Calculated properties

A surface Ge atom (bonded to 3 Ge, and to Ti of the adsorbate; 0.2 Å above the adsorbate-free surface's top heavy atom) beside the adsorbed product of the step Ge-H* + Ti(NMe2)4 → Ge-Ti(NMe2)3* + HNMe2 on Ge(100)-(2×1), with one H on each dimer atom (coverage 0.78 per nm²) was studied in HSE06 ΔSCF on r2SCAN+rVV10 geometries (remark: its lab check passed, but had no case like this; a 3p hole stands in for the 3d one; the product may have lower forms), where its Ge 3d5/2 binding energy (referenced to the vacuum level of the adsorbate-free surface, calibrated to one measured line) equals 33.35 eV and its Ge 3d5/2 binding energy shift relative to the substrate peak equals -0.35 eV.